Calculated properties

When P on In's site near the interface of HfO2 on In-terminated InP(001) (3.6 Å into the InP from interface 1, the upper cation-terminated (001) face of InP against HfO2, at a site bonded to 4 P, Fermi level at the VBM of InP, against black P and tetragonal In) is calculated with HISS (remark: one site in one model; includes a wider rearrangement of the stack; its depth differs with its charge; a hybrid's energy for a metal is a doubtful reference; not checked against measurements), the formation energy for a defect charge of +2 is 0.42 eV and the formation energy for a defect charge of +1 is 1.80 eV. When NH2 adsorbed on Mo(110) precovered with 7.1 CO per nm² (1.12 nm² cell) is calculated with RPBE//rev-vdW-DF2 (remark: the same calculation in rev-vdW-DF2 missed its lab check on clean surfaces), the formation energy (reference species: NH3(g), H2(g)) is -0.67 eV and the ΔΔE_ads vs. clean surface (positive = weaker binding) is 0.06 eV. When interstitial O in amorphous In-Ga-Zn oxide (In:Ga:Zn = 2:1:3) (at a site where it rests at charge 0 as a peroxide ion, with O bonded to Ga at 1.91 Å, In at 2.38 Å, and O bonded to Zn at 2.01 Å, Zn at 2.02 Å, Zn at 2.15 Å, Fermi level at the conduction band minimum, against ½O2) is calculated with HSE06 (relaxed in HSE06) (remark: a learned potential made the glass; not checked against measurements, and a related check on crystals missed; one site in one model; includes a lasting rearrangement of the glass), the energy of formation for charge state -1 is 0.68 eV and the energy of formation for charge state -2 is -0.64 eV. We ran optB88-vdW//rev-vdW-DF2 on SiHF2 on the (111) surface of iridium (remark: the same calculation in rev-vdW-DF2 missed its lab check) and found that its formation energy taking HF(g), SiH4(g) and H2(g) as reference states is -3.87 eV.